First-principles data

Compound; Space group; System; Method; Remark; Result
HgBiSb; Cm; -; r2SCAN+rVV10; -; "density 9.71 g/cm³; energy above competing phases 57 meV/atom; cohesive energy 1.96 eV/atom; states at Fermi level 0.29 per eV per atom"
crystalline borazine (B3N3H6); -; -; r2SCAN+rVV10; -; net moment 0.00 μB/atom
orthorhombic CdHfO3; Pnma, No. 62; temperature: 300; Boltzmann equation in PET-MAD, on a structure that the potential relaxed and DFT didn't; -; "mean lattice thermal conductivity at 300 K by the Boltzmann equation in a learned potential 4.19 W/(m K); lattice thermal conductivity in its best direction at 300 K by the Boltzmann equation in a learned potential 4.50 W/(m K); lattice thermal conductivity in its worst direction at 300 K by the Boltzmann equation in a learned potential 3.65 W/(m K); ratio of the best direction's lattice thermal conductivity to the worst's at 300 K by the Boltzmann equation in a learned potential 1.23; mean lattice thermal conductivity with one isotope of each element at 300 K by the Boltzmann equation in a learned potential 4.21 W/(m K); mean width of the phonons, as a share of their frequency, at 300 K by the Boltzmann equation in a learned potential 2.78 %"
triclinic MnAlNbO5; P-1, No. 2; -; r2SCAN+U; -; "largest atomic moment 4.16 μB; magnetisation 0.00 T; lead of parallel spins over the best other order -1 meV per magnetic atom"
trigonal Ca2MgBe2P2S2; P-3m1, No. 164; -; HSE06+D3; -; volume 17.0 Å³/atom
cubic Lu2Ge3O9; P213, No. 198; compare: mixture; LDA against the same mixture relaxed again; -; energy in LDA above the mixture of its competing phases 146 meV per atom
rhombohedral Zr3Mo3SiC5; R3m, No. 160; -; linear response in PBEsol; -; electron-phonon coupling λ 0.90
tetragonal La2SnTe; P4/mmm, No. 123; spin-orbit: if heavy; the Boltzmann equation for a metal (on r2SCAN's electron-phonon coupling, with PBEsol's spin-orbit correction); -; "phonon-limited resistivity at 300 K in r2SCAN, with any correction for spin-orbit coupling 38.09 μΩ cm; phonon-limited resistivity at 300 K along the best direction in r2SCAN, with any correction for spin-orbit coupling 36.85 μΩ cm; ratio of the highest to the lowest resistivity by direction in r2SCAN, with any correction for spin-orbit coupling 1.11; mean free path of electrons at 300 K in r2SCAN, with any correction for spin-orbit coupling 16.4 nm; Drude lifetime of the electrons at 300 K 33.3 fs; resistivity at 300 K of a square wire 8 nm wide in r2SCAN, with any correction for spin-orbit coupling 83.1 μΩ cm"
rhombohedral Dy3Er3Pb2B2; R-3m, No. 166; -; r2SCAN; 4f moments left out; net moment 0.00 μB/atom
W4Al3B4; Immm; -; r2SCAN+rVV10; -; net moment 0.00 μB/atom
(001) tetragonal Ta8O surface; I4/mmm, No. 139; -; r2SCAN; -; work function 3.41 eV
tetragonal ordered In0.5Al0.5Sb; I-42d, No. 122; -; r2SCAN, of the electrons alone, at long wavelengths; -; "birefringence 0.037; refractive index 3.467"
rhombohedral NaTaO3; R-3c, No. 167; -; HSE06; -; net moment 0.00 μB/atom
(100) cubic ordered CsHg0.5Cd0.5F3 surface; Fm-3m, No. 225; alternative slab cut; r2SCAN; -; surface energy 0.50 J/m2
hexagonal Ti4B2C2O; P63/mmc, No. 194; -; r2SCAN; -; net moment 0.00 μB/atom
tetragonal B4AsP3; I-42m, No. 121; -; r2SCAN; -; volume 12.1 Å³/atom